Computed values

r²SCAN run on Ca2PdNiZn (space group Imm2), +3% biaxial strain parallel to (001) finished: lowest q = 0 optical phonon frequency ν_opt (minus sign if imaginary) = 97.66 cm-1